amorphous mixed oxide of indium, gallium and zinc in the atomic proportions 1:3:2, metal with a share of the trapped electrons at interstitial H (charge -1; with two electrons trapped on metals) by HSE06 on r2SCAN geometries (remark: such values missed their lab check, which had only other elements; a learned potential made the glass; some sites may ionize in a larger cell; some sites include a lasting rearrangement of the glass; most sites are probably less stable than at charge +1) -> mean abs(C_Q) of ¹¹⁵In over 14 sites where the atom is In 336 MHz, ¹¹⁵In nuclear quadrupole coupling constant C_Q (absolute value, minimum over 14 indium sites) 205 MHz, max. absolute ¹¹⁵In QCC (C_Q, 14 In sites) 539 MHz, 1σ scatter of absolute ¹¹⁵In C_Q values over 14 sites occupied by In 107 MHz, ¹¹⁵In C_Q magnitude (mean of the 5 sites with 3 O neighbors) 304 MHz, ¹¹⁵In C_Q magnitude (mean of the 6 sites with 4 O neighbors) 375 MHz
low-density non-crystalline InGaZnO₄ (mass density 5.53 g/cm³), metal with a share of the trapped electrons at an O vacancy holding one H (charge -1; with two electrons trapped on metals) by HSE06 on r2SCAN geometries (remark: such values missed their lab check, which had only other elements; a learned potential made the glass; some sites may ionize in a larger cell; some sites aren't minima in HSE06; some sites include a lasting rearrangement of the glass; most sites are probably less stable than at charge +1) -> mean abs(C_Q) of ¹¹⁵In over 26 sites where the atom is In 354 MHz, ¹¹⁵In nuclear quadrupole coupling constant C_Q (absolute value, minimum over 26 indium sites) 181 MHz, max. absolute ¹¹⁵In QCC (C_Q, 26 In sites) 594 MHz, 1σ scatter of absolute ¹¹⁵In C_Q values over 26 sites occupied by In 118 MHz, ¹¹⁵In C_Q magnitude (mean of the 10 sites with 3 O neighbors) 388 MHz, ¹¹⁵In C_Q magnitude (mean of the 11 sites with 4 O neighbors) 296 MHz
amorphous mixed oxide of indium, gallium and zinc in the atomic proportions 3:1:2, nearest metal to an H on metal at an O vacancy holding one H (charge +1) by HSE06 on r2SCAN geometries (remark: such values missed their lab check, which had only other elements; a learned potential made the glass; some sites aren't minima in HSE06; some sites include a lasting rearrangement of the glass) -> mean abs(C_Q) of ¹¹⁵In over 9 sites where the atom is In 217 MHz, ¹¹⁵In nuclear quadrupole coupling constant C_Q (absolute value, minimum over 9 indium sites) 106 MHz, max. absolute ¹¹⁵In QCC (C_Q, 9 In sites) 304 MHz, 1σ scatter of absolute ¹¹⁵In C_Q values over 9 sites occupied by In 65 MHz, size of the quadrupole coupling C_Q of ¹¹⁵In (mean over the 6 sites where it's bonded to 4 O and 1 H) 205 MHz, size of the quadrupole coupling C_Q of ¹¹⁵In (mean over the 3 sites where it's bonded to 5 O and 1 H) 239 MHz
amorphous In2O3, nearest metal to an H on metal at interstitial H (charge -1) by DFT (r2SCAN) (remark: such values missed their lab check, which had only other elements; a learned potential made the glass; some sites include a lasting rearrangement of the glass; most sites probably have a lower form) -> mean abs(C_Q) of ¹¹⁵In over 16 sites where the atom is In 210 MHz, ¹¹⁵In nuclear quadrupole coupling constant C_Q (absolute value, minimum over 16 indium sites) 78 MHz, max. absolute ¹¹⁵In QCC (C_Q, 16 In sites) 341 MHz, 1σ scatter of absolute ¹¹⁵In C_Q values over 16 sites occupied by In 75 MHz, size of the quadrupole coupling C_Q of ¹¹⁵In (mean over the 4 sites where it's bonded to 4 O and 1 H) 182 MHz, size of the quadrupole coupling C_Q of ¹¹⁵In (mean over the 11 sites where it's bonded to 5 O and 1 H) 219 MHz